Calculated properties

formula	space group	system	theory	remark	isotropic ³¹P hyperfine coupling constant [MHz]	axial hyperfine parameter b of phosphorus-31 (with A∥ = a + 2b) [MHz]
zinc-blende GaP	F-43m	Nb on Ga's site, charge +1, spin 1/2, about D2d symmetry, nucleus: P with 4 Ga at 2.35 to 2.37 Å, 5.94 Å from the atom with the most spin, mean of 4 alike	PBEsol on HSE06 geometries	the isotropic part lacks core polarization; in a test radical the isotropic part was over 25% off the all-electron value	-1.13	-0.70
zinc-blende InP	F-43m	Mg on In's site next to a vacancy of P, charge +1, spin 1/2, about C3v symmetry, nucleus: P with 4 In at 2.55 to 2.56 Å, 6.29 Å from the atom with the most spin, mean of 3 alike	PBEsol on HSE06 geometries	this charge is never the stable one; the isotropic part lacks core polarization; in a test radical the isotropic part was over 25% off the all-electron value	12.0	3.33
hexagonal GaN	-	P_N-P_N complex, charge +1, spin 1/2, about Cs symmetry, nucleus: P with 4 Ga at 2.23 to 2.29 Å, part of the defect and with the most spin, mean of 2 alike	r2SCAN on HSE06 geometries	this charge is never the stable one; the isotropic part lacks core polarization	189	111
4H-SiC	-	Mg_Si-P_C complex, 4H polytype, charge 0, spin 1/2, on the quasi-cubic site of C and the quasi-cubic site of Si, about Cs symmetry, nucleus: P with 3 Si at 2.13 to 2.15 Å and 1 Mg at 2.34 Å, part of the defect, 3.22 Å from the atom with the most spin	r2SCAN on HSE06 geometries	rough, as it's sensitive to the k-mesh; the isotropic part lacks core polarization	44.9	12.0
c-In₂O₃	-	P_O defect, charge +2, spin 1/2, about C1 symmetry, nucleus: P with 1 O at 1.61 Å and 3 In at 2.36 to 2.74 Å, part of the defect and with the most spin	DD-PBE0 on HSE06 geometries	this charge is never the stable one; the isotropic part lacks core polarization	79.1	223